First-principles data

Formula & Symmetry & Case & Functional & Remark & Surface energy per unit area [J m-2] \\
\hline
CuBS$_{2}$ & R3c, #161 & (0001) face & DFT-r2SCAN & - & 0.07 \\
NOF$_{3}$ & Pa$\bar{3}$, #205 & (210) face & DFT-r2SCAN & - & 0.02 \\
Ti$_{2}$Fe$_{7}$Al$_{2}$Si & Immm, #71 & (100) face & DFT-r2SCAN & - & 2.21 \\
CsRbCd2Br6 & R32 & (02-21) surface & r2SCAN+rVV10 & - & 0.27 \\
Be$_{2}$SnSiP$_{4}$ & I$\bar{4}$, #82 & (112) face & DFT-r2SCAN & may be polar & 1.20 \\
Rh$_{5}$Si$_{3}$ & Pbam, #55 & (110) face & DFT-PBEsol & - & 2.23 \\
Bi4Ru3IrO14 & R-3m & (0001) surface & DFT-r2SCAN & - & 0.99 \\
SrZrSb & P4/nmm, #129 & (001) face & DFT-r2SCAN & - & 0.32 \\
TiReC$_{2}$ & P6$_{3}$/mmc, #194 & (10$\bar{1}$1) face & DFT-r2SCAN & - & 2.07 \\
HoScS$_{3}$ & Pnma, #62 & (101) face & DFT-r2SCAN & - & 0.78 \\
In3BrCl3 & Pm-3m & (100) surface & r2SCAN+rVV10 & perhaps lowered by a distortion & 0.05 \\
PmCu$_{2}$BS$_{4}$ & Ama2, #40 & (100) face & DFT-r2SCAN & may be polar & 0.78 \\
Ba3C & P63/mcm & (10-10) surface & r2SCAN+D3 & - & 0.23 \\
SrNbO3 & Pnma & (121) surface & DFT-r2SCAN & - & 1.47 \\
PbZrO$_{3}$ & Imma, #74 & (130) face & DFT-r2SCAN & - & 1.03 \\
Tc$_{5}$Si$_{3}$ & P6$_{3}$/mcm, #193 & (10$\bar{1}$0) face & DFT-r2SCAN & - & 2.31 \\
BiTa3O10 & Pmm2 & (012) surface & DFT-r2SCAN & may be polar & 0.81 \\
WRe & P4/nmm, #129 & (113) face & DFT-PBEsol & - & 3.56 \\
W$_{2}$ReC$_{3}$ & R32, #155 & (01$\bar{1}$2) face & DFT-r2SCAN & - & 3.81 \\
Co$_{2}$BeSi & Fm$\bar{3}$m, #225 & (111) face & DFT-r2SCAN & - & 2.98 \\
LiAgGa$_{2}$Se$_{4}$ & I$\bar{4}$, #82 & (102) face & r2SCAN+rVV10 & - & 0.56 \\
YTa$_{2}$O$_{5}$N & P2$_{1}$, #4 & (100) face & DFT-r2SCAN & - & 1.51 \\
Sn$_{2}$SbTe$_{3}$ & P$\bar{3}$m1, #164 & (01$\bar{1}$2) face & DFT-r2SCAN & - & 0.15 \\
powellite (CaMoO$_{4}$) & - & (114) face & DFT-r2SCAN & - & 0.65 \\
Ba5Pd4S & Immm & (010) surface & DFT-r2SCAN & - & 0.35 \\
YMg4Zr4 & I4/mmm & (001) surface & DFT-r2SCAN & - & 0.90 \\
ErZrRuIr & F$\bar{4}$3m, #216 & (331) face & DFT-r2SCAN & - & 2.05 \\
CuCo$_{4}$InSe$_{8}$ & F$\bar{4}$3m, #216 & (311) face, no spin & DFT-r2SCAN & - & 0.65 \\
Sb2TeSe2 & Pnma & (110) surface & r2SCAN+rVV10 & - & 0.22 \\
LaNdRhIrO$_{6}$ & P2$_{1}$, #4 & (112) face & DFT-r2SCAN & may be polar & 1.67 \\
ZnIn3N4 & P-43m & (331) surface & r2SCAN+rVV10 & - & 1.51 \\
KGaSe$_{2}$ & I$\bar{4}$m2, #119 & (112) face & r2SCAN+rVV10 & - & 0.49 \\